First-principles data

Crystal  System  Functional  Ground-state Bader charge of S [e]  Δq_Bader(S) relative to the pristine bulk [e]
2H-MoS₂  substitutional O on the S site neighboring a Mo-site vacancy, 2H polytype, at the measured lattice, charge -2, atom: S with 1 S at 2.04 Å and 2 Mo at 2.40 to 2.42 Å, 1.7 Å from the defect  DFT-r2SCAN  -0.25  0.38